r²SCAN with HSE06's shift predicts that amorphous As37Sb22Te41 (remark: a learned potential made the glass) has a refractive index at 1550 nm of 4.700. r²SCAN with HSE06's shift gives amorphous Sb34Te34Se32 (remark: a learned potential made the glass) a refractive index at 1550 nm of 4.371. r²SCAN with HSE06's shift gives non-crystalline germanium-tellurium (49 at.% Ge and 51 at.% Te) (remark: a learned potential made the glass) a refractive index at 1550 nm of 4.730. r²SCAN with HSE06's shift predicts that non-crystalline germanium-arsenic-selenium (19 at.% Ge, 40 at.% As and 41 at.% Se) (remark: a learned potential made the glass) has a refractive index at 1550 nm of 3.011.